compound & case & theory & remark & result \\
\hline
amorphous HfO2 with 6.7 OH per nm² & reaction O-H* + Hf(NO3)4 → O-Hf(NO3)3* + HNO3 at a full inhibitor layer of bis(dimethylamino)dimethylsilane (bound by SiMe2(NMe2)2 + H* → SiC4H12N* + C2H7N; 1.7 per nm²), 1.19 nm² cell & r²SCAN+rVV10 & not checked against measurements; one patch of a glass that a learned potential made & reaction energy before product desorption, relative to the separated reactants -1.32 eV; reaction energy to the fully separated products, referenced to the separated reactants -1.47 eV \\
methylated amorphous SiO2 (a model of SiOCH), with 2.8 Si-CH3 and 1.4 OH per nm², carrying the product of O-H* + CoCp2 → O-Co(C5H5)* + CpH & reaction Co(C5H5)* + H2 → CoH* + CpH, slab cell with a surface area of 1.45 nm² & rev-vdW-DF2//r²SCAN+rVV10 & not checked against measurements; one patch of a glass that a learned potential made; the precursor's own reaction is doubtful; the slab may have a lower form & reaction energy before product desorption, relative to the separated reactants -0.12 eV; reaction energy to the fully separated products, referenced to the separated reactants 2.04 eV; desorption energy E$_{des}$ of the gas-phase product 2.16 eV \\
model Ru native oxide: disordered RuO$_{2}$ overlayer on Ru(0001), 3.8 OH per nm² & reaction [C4H11O3P]* + Ru(tmm)(CO)3 → [C4H11O3P]Ru(tmm)(CO)2* + CO (Ru(tmm)(CO)3 = tricarbonyl(trimethylenemethane)ruthenium) at a full inhibitor layer of butylphosphonic acid (bound by BuPO3H2 + OH* → PC4H10O3* + H2O; 3.8 per nm²), less one molecule per cell,, slab cell with a surface area of 1.57 nm² & rev-vdW-DF2//r²SCAN+rVV10 & not checked against measurements; its electronic state is in doubt; one patch of a glass that a learned potential made; the reference layer relaxed to a lower form & reaction energy before product desorption, relative to the separated reactants 0.98 eV \\
bare W(110) & reaction AlMe3 → C3H8Al* + H* (by C-H scission; AlMe3 = trimethylaluminium) at a full inhibitor layer of butanethiol (bound by BuSH → C4H9S* + ½ H2; 6.1 per nm²), 1.48 nm² cell & r²SCAN+rVV10 & not checked against measurements; the inhibitors move aside, over an unknown barrier & reaction energy before product desorption, relative to the separated reactants 0.72 eV \\
clean Cu(110) & reaction [C4H9S]* + MoO2Cl2 → Cl* + [C4H9S]MoO2Cl at a full inhibitor layer of butanethiol (bound by BuSH → C4H9S* + ½ H2; 5.6 per nm²), slab cell with a surface area of 1.08 nm² & rev-vdW-DF2//r²SCAN+rVV10 & not checked against measurements & reaction energy before product desorption, relative to the separated reactants -0.22 eV; reaction energy to the fully separated products, referenced to the separated reactants 0.68 eV \\
a-MoO$_{3}$ surface (4.1 OH nm⁻²) representing the native oxide of molybdenum & reaction O-H* + HfCl4 → O-HfCl3* + HCl at a full inhibitor layer of pyridine (bound by pyridine → C5H4N* + H*; 2.0 per nm²), less one molecule per cell,, slab cell with a surface area of 1.46 nm² & optB88-vdW//r²SCAN+rVV10 & not checked against measurements; one patch of a glass that a learned potential made & reaction energy to the fully separated products, referenced to the separated reactants -0.98 eV \\
pristine (100) surface of TiN & reaction Mo(CO)6 → Mo(CO)5* + CO* at a full inhibitor layer of (dimethylamino)dimethyl(octyl)silane (bound by SiMe2(nOct)(NMe2) → SiC12H28N* + ½ H2; 1.1 per nm²), slab cell with a surface area of 1.78 nm² & optB88-vdW//r²SCAN+rVV10 & not checked against measurements; its electronic state is in doubt & reaction energy before product desorption, relative to the separated reactants -0.88 eV \\
clean Ir(111) & reaction Ru(tmm)(CO)3 → Ru(tmm)(CO)2* + CO* (Ru(tmm)(CO)3 = tricarbonyl(trimethylenemethane)ruthenium) at a full inhibitor layer of (dimethylamino)trimethylsilane (bound by SiMe3(NMe2) → SiC5H14N* + ½ H2; 1.9 per nm²), slab cell with a surface area of 1.59 nm² & r²SCAN+rVV10 & not checked against measurements; the inhibitors move aside, over an unknown barrier & reaction energy before product desorption, relative to the separated reactants -1.50 eV \\
amorphous Al2O3 with 7.2 OH per nm² & reaction Si2H6 → SiH2(SiH3)* + H* (with one of the surface's OH pulled off it and onto the Si, so that the unit has no bond to the surface), 1.11 nm² cell & optB88-vdW//r²SCAN+rVV10 & not checked against measurements; a product has no bond to the surface, and might desorb; one patch of a glass that a learned potential made; the slab has a lower form & reaction energy before product desorption, relative to the separated reactants -0.34 eV \\
clean Pt(111) & reaction Ru(EtCp)(dmpd) → C14H19Ru* + H* (by C-H scission; Ru(EtCp)(dmpd) = (2,4-dimethylpentadienyl)(ethylcyclopentadienyl)ruthenium), slab cell with a surface area of 1.07 nm² & r²SCAN+rVV10 & not checked against measurements; its electronic state is in doubt & annealed-surface reaction energy, separated reactants to adsorbed products -3.04 eV \\
(0001) face of beta-Si$_{3}$N$_{4}$ carrying 6.0 silicon-hydrogen bonds and 6.0 NH groups per square nanometre & reaction Ru(tmm)(CO)3 → Ru(tmm)(CO)2* + CO (Ru(tmm)(CO)3 = tricarbonyl(trimethylenemethane)ruthenium), slab cell with a surface area of 1.50 nm² & optB88-vdW//r²SCAN+rVV10 & not checked against measurements & reaction energy to the fully separated products, referenced to the separated reactants 0.94 eV \\
clean Ru(0001) & reaction C4H11O3Si* + H2 → Si(nBu)(OH)3 + H* at a full inhibitor layer of butyltrihydroxysilane (bound by Si(nBu)(OH)3 → SiC4H11O3* + ½ H2; 5.1 per nm²), slab cell with a surface area of 1.57 nm² & optB88-vdW//r²SCAN+rVV10 & r2SCAN+rVV10 missed its lab check on layers' densities and losses; other bonds change too & reaction energy before product desorption, relative to the separated reactants 0.34 eV; reaction energy to the fully separated products, referenced to the separated reactants 1.82 eV; desorption energy E$_{des}$ of the gas-phase product 1.48 eV \\
Si(100)-(2×1), with one NH2 and one H on each dimer, and every NH2 on the same side of the row & reaction Ru(dmbd)(CO)3 → Ru(dmbd)(CO)2* + CO (Ru(dmbd)(CO)3 = tricarbonyl(2,3-dimethylbutadiene)ruthenium), 1.18 nm² cell & ωB97M-V//r²SCAN+rVV10 & not checked against measurements & reaction energy before product desorption, relative to the separated reactants 0.30 eV; reaction energy to the fully separated products, referenced to the separated reactants 0.43 eV; desorption energy E$_{des}$ of the gas-phase product 0.13 eV \\
2×1 reconstruction of the Si$_{0.5}$Ge$_{0.5}$ (100) surface terminated with one chlorine per dimerized atom & reaction GeCl4 → GeCl3* + Cl* (opening one of the surface's Si-Ge bonds), slab cell with a surface area of 1.22 nm² & rev-vdW-DF2//r²SCAN+rVV10 & not checked against measurements; one random arrangement of the alloy & reaction energy before product desorption, relative to the separated reactants 0.68 eV \\
pristine (110) surface of NiAl & reaction Hf(MeCp)2Me(OMe) → C14H19HfO* + H* (by C-H scission; Hf(MeCp)2Me(OMe) = methoxo(methyl)bis(methylcyclopentadienyl)hafnium), slab cell with a surface area of 0.92 nm² & rev-vdW-DF2//r²SCAN+rVV10 & not checked against measurements & reaction energy before product desorption, relative to the separated reactants -0.74 eV \\